Crystal; Space group; System; Method; Remark; Result
monoclinic ZrO2; P21/c; Pd on Zr's site, charge -3, spin 1/2, about C1 symmetry, nucleus: O with 2 Zr at 1.95 to 2.06 Å and 1 Pd at 2.09 Å, 2.09 Å from the atom with the most spin; PBEsol on HSE06 geometries; -; "isotropic part of the ¹⁷O hyperfine tensor -43.4 MHz; uniaxial hyperfine constant b of the oxygen-17 nucleus (A∥ = a + 2b) -7.30 MHz; ¹⁷O quadrupolar coupling constant CQ -2.23 MHz; N↑ − N↓ in the atom's Voronoi cell 0.051 electrons"
the product complex of the gas-phase protolysis Sc(Me-amd)3 + CH3OH → Sc(Me-amd)2(CH3O) + HMe-amd; -; "singlet; HMe-amd: N,N'-dimethylacetamidine, Me-amd: N,N'-dimethylacetamidinate"; PBE0-D3(BJ)//ωB97X-D3(BJ); not checked against measurements; relative enthalpy at 298 K (vs. separated reactants) -89.0 kJ mol⁻¹
hydroxylated monoclinic HfO2(001), with 7.6 bridging OH per nm²; -; "surface Hf atom (bonded to 6 O, and to N of the adsorbate; 1.1 Å below the adsorbate-free surface's top heavy atom) beside intact adsorbed pyridine, coverage 0.95 per nm²"; r2SCAN ΔSCF on r2SCAN+rVV10 geometries; "its lab check passed, but had no case like this; its calibration, in a metal, may not carry over; less sure for a transition metal in a compound"; binding energy Eb of the hafnium 4f7/2 level with respect to the vacuum level of the surface without adsorbates (calibrated to one measured line) 21.32 eV
the sublimation 1/2 Zn2(C17H32N3)2(Et)2(s) → ZnC19H37N3(g) (C17H32N3 has SMILES CCN(CC)C(=NC1CCCCC1)[N-]C1CCCCC1); -; molecular crystal, space group P-1; r2SCAN+rVV10//rev-vdW-DF2; the same calculation in rev-vdW-DF2 missed its lab check on differences between like compounds; "vibrationless sublimation energy Δ_subE at 0 K 177.1 kJ mol⁻¹; solid-to-gas enthalpy change at 298 K 173.9 kJ mol⁻¹"
CH3O on ruthenium(10-15) with a Me-amd precoverage of 2.4 per nm²; -; 1.69 nm² cell, Me-amd: N,N'-dimethylacetamidinate; rev-vdW-DF2; -; "net charge of the adsorbed species by Bader analysis -0.56 e; adsorption-induced work function change 0.02 eV; highest harmonic wavenumber of the adsorbate 2916 cm-1"
glassy GeSe2; -; reaction Se-Se + CH3OH → Se-OCH3 + H-Se of one molecule with one Se-Se bond, d(Se–Se) = 2.35 Å for a single typical bond, attacked Se: 1 Se, 1 Ge, leaving Se: 1 Se, 1 Ge, 97° to the bond; r2SCAN on r2SCAN+rVV10 geometries; "barely checked against measurements; a learned potential made the glass; probably about 0.2 eV too low, to judge by coupled cluster on molecules"; activation energy relative to the molecule's lowest-energy state next to the bond 2.56 eV
gaseous BCl2(acac); -; name: (acetylacetonato)dichloroborane; binary-encounter-Bethe (BEB) theory on G0W0 levels//ωB97X-D3(BJ); not checked against measurements; "total ionisation cross section σ_ion for 12 eV electrons 0.785 Å²; total ionisation cross section σ_ion for 15 eV electrons 3.07 Å²; total ionisation cross section σ_ion for 20 eV electrons 8.05 Å²; total ionisation cross section σ_ion for 30 eV electrons 15.6 Å²; total ionisation cross section σ_ion for 50 eV electrons 22.0 Å²; total ionisation cross section σ_ion for 70 eV electrons 23.5 Å²"
a-InGaZnO (In:Ga:Zn = 1:3:6); -; "O atom (bonded to 1 In and 3 Zn; 2.70 Å from the defect) at an O vacancy holding one H (charge -1; as H on metal; the missing O was bonded to 3 In and 1 Zn; nearest metals In at 2.1 Å, Zn at 2.3 Å, In at 2.4 Å, In at 2.4 Å and In at 3.1 Å)"; LAK on r2SCAN geometries; "such values missed their lab check; a learned potential made the glass; it may ionize in a larger cell; metals trap two of the electrons, and in HSE06 such forms are almost never as stable as charge +1"; nuclear quadrupole coupling constant C_Q of ¹⁷O -2.34 MHz
Si; Fd-3m; positive (interstitial-type) Frank partial with an He interstitial, Burgers vector 1/3⟨111⟩, line along ⟨110⟩, fault plane (111), core structure: 5/7 ring, with every atom fourfold, one defect per 15.4 Å of line; r²SCAN; -; "dNN(He) at the dislocation core, q = 0 2.52 Å; Löwdin Q(He), core site, charge state 0 0.04 e; lowest-energy site to core center distance (q = 0) 2.6 Å; excess Voronoi volume of its most stable site in the clean dislocation core, for charge state 0 0.9 %"
a-InGaZnO (In:Ga:Zn = 1:4:1); -; Ga atom (bonded to 5 O at 1.87 to 2.04 Å), pristine, quenched model 5; r²SCAN; "such values missed their lab check; a learned potential made the glass"; "nuclear quadrupole coupling constant C_Q of ⁷¹Ga 4.6 MHz; ηQ 0.29"
α-cristobalite SiO2(101) with 4.9 single silanols per nm²; -; "band of the Si-O stretch of OH bonded to Si (the lower in wavenumber of 2 such; one mode per cell) at the reacting site after the step Mg-O-H* + Hf(NMe2)4 → Mg-O-Hf(NMe2)3* + HNMe2 (earlier: MgCp2 binds at O-H and loses Cp as CpH, then H2O replaces the grafted group's Cp with OH, releasing CpH), 1.6 nm² cell"; PBEsol; "not checked against measurements; the product may have lower forms; rough, from few k-points"; per-cell infrared absorption intensity summed over x and y in the surface plane 120 km/mol
amorphous Ga-Zn oxide (Ga:Zn = 1:1); -; "O atom (bonded to 2 Ga and 2 Zn; 3.59 Å from the defect) at an O vacancy holding one H (charge -1; as H on metal; the missing O was bonded to 2 Ga and 1 Zn; nearest metals Zn at 1.7 Å, Ga at 1.9 Å, Zn at 2.5 Å, Zn at 3.0 Å and Ga at 3.1 Å)"; LAK on r2SCAN geometries; "such values missed their lab check; a learned potential made the glass; metals trap two of the electrons; includes a lasting rearrangement of the glass"; nuclear quadrupole coupling constant C_Q of ¹⁷O 2.42 MHz
Co_5 on clean AlN(10-10); -; minimum-energy surface-parallel geometry; r2SCAN+rVV10; the program warned about an electronic state; "minimum Co–Co distance within the cluster 2.13 Å; closest contact with a surface N atom 1.86 Å; Bader charge transfer from the cluster to the support (positive when the cluster loses electrons) -0.14 e; sum of the Hirshfeld spin moments of the cluster atoms 9.7 μB; cluster adhesion energy referenced to the unrelaxed gas-phase cluster in its supported shape (positive means bound) 9.56 eV"
Ni3Si; Pm-3m; Os diffusing by the vacancy mechanism, Ni-site species + V_Ni pair, chemical-potential range cut off by elemental precipitation or spontaneous vacancies, stability against other compounds not imposed; PBEsol on r2SCAN geometries; "the same calculation in r2SCAN missed its lab check; diffusion in real samples may be far faster"; "Ni-rich activation energy for diffusion via equilibrium vacancies 2.89 eV; Si-rich activation energy for diffusion via equilibrium vacancies 2.19 eV"
a-InGaZnO (In:Ga:Zn = 5:1:3); -; "In atom (bonded to 5 O; to 6 O without the defect; 3.86 Å from the defect) at an O vacancy (charge +2; the missing O was bonded to 2 In and 2 Zn; nearest metals In at 2.1 Å, Zn at 2.4 Å, In at 2.6 Å, Zn at 2.8 Å and Zn at 2.8 Å)"; r²SCAN; "such values missed their lab check, which had only other elements; a learned potential made the glass; includes a lasting rearrangement of the glass"; "QCC C_Q for In-115 191 MHz; ηQ 0.14"
luzonite Ga0.75Al0.25As; -; Mo substituting for Ga (Mo_Ga), alloy with an ordered atomic arrangement; r²SCAN; this charge state isn't settled; "shortest Mo–As bond length, q = 0 2.47 Å; Mo off-site displacement, q = 0 0.01 Å"
Ta2AlC; P63/mmc; Zn diffusing by the vacancy mechanism, on the Al sublattice, in a pair with one Al vacancy; PBEsol on r2SCAN geometries; the same calculation in r2SCAN missed its lab check; Ea for diffusion at constant cv 0.73 eV
rutile SnO2; P42/mnm; N on O's site next to Zn on Sn's site, charge -2, spin 1/2, about C2v symmetry, nucleus: Sn with 5 O at 2.07 to 2.10 Å and 1 N at 2.08 Å, 2.08 Å from the atom with the most spin, mean of 2 alike; r2SCAN on HSE06 geometries; the isotropic part lacks core polarization; "Fermi contact term of the ¹¹⁹Sn hyperfine interaction 563 MHz; axial component b of the tin-119 hyperfine tensor (A∥ = A_iso + 2b) 11.3 MHz"
gas-phase reaction AlMeCl2(OH2) → AlMeCl2 + H2O; -; -; a collision-limit estimate on ωB97M(2)//PBE0-D3(BJ); not checked against measurements; "log10 of an upper bound on the high-pressure rate constant in s⁻¹ at 200 °C 7.0; log10 of an upper bound on the high-pressure rate constant in s⁻¹ at 300 °C 8.8; log10 of an upper bound on the high-pressure rate constant in s⁻¹ at 400 °C 10.0"
amorphous gallium zinc oxide with an atomic Ga:Zn ratio of 2:1; -; "Ga atom (neighbours O at 1.81, 1.82, 1.84 and 1.86 Å; nearest metal Ga at 3.12 Å), pristine, quenched model 8"; r2SCAN ΔSCF; "not checked against measurements; a learned potential made the glass"; Ga 2p binding energy relative to the average for gallium in the defect-free film 0.00 eV
cubic BAs; F-43m; Be on B's site next to a vacancy of B, in its lowest form at each charge; DD-r2SCAN; "the spin is unsure; not checked against measurements"; "(0/1−) CTL above the VBM 0.44 eV; pressure dependence of the (0/-1) level above EV, d(ET − EV)/dP -7 meV/GPa; shift per unit pressure of the (0/-1) trap depth measured from the conduction band edge, EC − ET 1 meV/GPa"
a-InGaZnO (In:Ga:Zn = 2:3:1); -; "O atom (neighbours Ga at 1.89 Å (which has 5 O), Zn at 1.99 Å (5 O), In at 2.07 Å (3 O); 2.92 Å from the defect) at an O vacancy holding one H (charge 0; as H on metal; the missing O was bonded to 1 In and 2 Ga; nearest metals Ga at 1.8 Å, Ga at 2.0 Å, In at 2.5 Å, In at 2.6 Å and Ga at 3.5 Å)"; r²SCAN; "not checked against measurements; a learned potential made the glass; it may ionize in a larger cell; this form is never the stable one in HSE06"; "¹⁷O isotropic hyperfine coupling constant -60.3 MHz; oxygen-17 principal hyperfine parameter A of smallest magnitude -53.5 MHz; principal ¹⁷O hyperfine coupling constant of intermediate magnitude -54.3 MHz; ¹⁷O hyperfine coupling Azz (largest-magnitude principal value) -73.1 MHz"
SiFI(ads) → SiI(ads) + F(ads) on C54-TiSi2(131) (Si/Ti termination, a < b < c); -; -; harmonic transition-state theory on optB88-vdW//rev-vdW-DF2; the same calculation in rev-vdW-DF2 missed its lab check on barriers; lg(k_rev/s⁻¹) at 300 °C, site-normalised, unit coverages 5.6
first transition state in the aqueous cleavage of the Si-N bond of Si(NH2)F2-NHSiH3 (a cluster model of silicon nitride) by HO2⁻ (keeping its O-O bond); -; "3 further explicit waters, etchant at 1 mol/L, associative path; at this point: Si-O forms"; B3LYP-D4/C-PCM; -; "d(Si–N) for the bond to the leaving group 1.701 Å; imaginary-mode frequency νi (magnitude) 75 cm-1; forming Si–O bond distance 2.916 Å; attack angle relative to the bond to the leaving group 78 deg"